gas-phase dissociative ionization e⁻ + Sn(NMe2)4 → Sn(NMe2)3⁺ + NMe2 + 2 e⁻; r2SCAN-D4//ωB97X-D3(BJ) (remark: not checked against measurements); thermochemical threshold energy at 0 K 8.39 eV